Calculated properties

Formula, Space group, Case, Method, Remark, Calculated maximum bandgap in the neighbourhood of the Fermi energy [eV], Calculated E_gap (HOMO-LUMO) [eV]
monoclinic GaN8ScY6, P2/m, "neutral yttrium vacancy (V_Y) (site 3 of 4), 32-atom cell", mBEEF, "doubtful: the moment doesn't fit the electron count, so bands are partly filled on this k-mesh", 1.098, 0.000